rhombohedral CsHf$_{2}$(AsO$_{4}$)$_{3}$ (#167) / DFT (r2SCAN) (remark: without LO-TO splitting) / maximum zone-center phonon frequency (no LO-TO splitting): 1014 cm⁻¹
IrEuKH6 (F-43m, No. 216) / DFT (r2SCAN) (remark: without LO-TO splitting) / maximum zone-center phonon frequency (no LO-TO splitting): 2020 cm⁻¹
Bi3FeO7 (P21) / r²SCAN+U (remark: without LO-TO splitting) / maximum zone-center phonon frequency (no LO-TO splitting): 635 cm⁻¹
monoclinic Tl$_{2}$Au$_{2}$P$_{2}$Se$_{6}$ (#12) / r²SCAN+rVV10 (remark: without LO-TO splitting) / maximum zone-center phonon frequency (no LO-TO splitting): 483 cm⁻¹